Simulation summary

HSE06 + transition-state theory with a kT/h prefactor run on near-interface regular oxygen atom, a-HfO₂ on a-In₃GaZn₂O₈, 2.1 Å into the amorphous HfO2 from interface 2, total charge +1, reaction: O-H → H on another O, sought towards the channel's middle (remark: one path at one site in one model; not checked against measurements) finished: log10(k_reverse [s⁻¹]) at 125 °C, incl. ZPE = 7.9, log10(k_reverse [s⁻¹]) at 400 °C, incl. ZPE = 10.2
r2SCAN+rVV10 + transition-state theory with a kT/h prefactor run on near-interface Si dangling bond (back bonds: 2 Si, 1 O) in SiO₂ on Si(001), 1.2 Å into the Si from interface 1, total charge 0, reaction: Si-H + H2O → Si-OH + H2 (remark: one path at one site in one model; the products have a lower arrangement; not checked against measurements) finished: log10(k_reverse [s⁻¹]) at 125 °C, incl. ZPE = -0.4, log10(k_reverse [s⁻¹]) at 400 °C, incl. ZPE = 5.3
HSE06 + transition-state theory with a kT/h prefactor run on Si₄O₅N₂ on (001)-oriented Si, Si dangling bond (backed by three Si, a model of the Pb1 centre) near the interface, 1.0 Å into the Si from interface 2, total charge 0, reaction: Si-H + H2O → Si-OH + H2 (remark: one path at one site in one model; the bonds that change differ from those named; the products have a lower arrangement; not checked against measurements) finished: log10(k_reverse [s⁻¹]) at 125 °C, incl. ZPE = -1.9, log10(k_reverse [s⁻¹]) at 400 °C, incl. ZPE = 4.4
r2SCAN + transition-state theory with a kT/h prefactor run on O vacancy near the interface of a HfO₂ and SiO₂ bilayer on Si(001), HfO₂ outermost, 0.7 Å into the amorphous SiO2 from interface 1, the upper (001) face of Si against SiO2, total charge 0, reaction: Si-Si + HF → Si-F + H-Si (remark: one path at one site in one model; an end point may not be fully relaxed; not checked against measurements) finished: log10(k_reverse [s⁻¹]) at 125 °C, incl. ZPE = -21.1, log10(k_reverse [s⁻¹]) at 400 °C, incl. ZPE = -7.0
RPBE + transition-state theory with a kT/h prefactor run on regular Zn-O bond near the boundary between an amorphous SiO₂ layer and its amorphous InGaZnO₄ underlayer (model 2), 0.1 Å into the amorphous SiO2 from interface 1, total charge 0, reaction: Zn-O + H2O → Zn-OH + H-O (remark: one path at one site in one model; no saddle lies above both ends; not checked against measurements) finished: log10(k_reverse [s⁻¹]) at 125 °C, incl. ZPE = 4.6, log10(k_reverse [s⁻¹]) at 400 °C, incl. ZPE = 8.2
HISS + transition-state theory with a kT/h prefactor run on near-interface C dangling bond (top-layer C_Si, three C–C back bonds) in model 4 of polar-face 4H-SiC/SiO₂, 0.9 Å into the 4H-SiC from interface 1, the Si face, (0001), of 4H-SiC against SiO2, total charge 0, reaction: C-H → bare C + H in a nearby bond (remark: one path at one site in one model; the products have a lower arrangement; the same calculation in HSE06 missed its lab check) finished: log10(k_reverse [s⁻¹]) at 125 °C, incl. ZPE = 0.4, log10(k_reverse [s⁻¹]) at 400 °C, incl. ZPE = 5.7
r2SCAN+rVV10 + transition-state theory with a kT/h prefactor run on dangling bond on a Si atom bound to one other Si and two O atoms in the vicinity of the SiO₂ interface on (110) Si₀.₇₅Ge₀.₂₅ pseudomorphic to Si, 1.4 Å into the amorphous SiO2 from interface 1, total charge 0, reaction: Si• + H2O → Si-OH + H (remark: one path at one site in one model; the released atom ends up bonded, not free; an end point may not be fully relaxed; more than one step, with one saddle converged; not checked against measurements) finished: log10(k_reverse [s⁻¹]) at 125 °C, incl. ZPE = 0.2, log10(k_reverse [s⁻¹]) at 400 °C, incl. ZPE = 5.6
HSE06 + transition-state theory with a kT/h prefactor run on oxygen vacancy near the a-Al₂O₃/a-InGaZnO₄ interface, 1.4 Å into the amorphous Al2O3 from interface 2, total charge +1, reaction: H in the O vacancy → the vacancy + H on a nearby anion (remark: one path at one site in one model; may include a change elsewhere in the stack; more than one step, with one saddle converged; the products have a lower arrangement; not checked against measurements) finished: log10(k_reverse [s⁻¹]) at 125 °C, incl. ZPE = 2.5, log10(k_reverse [s⁻¹]) at 400 °C, incl. ZPE = 7.0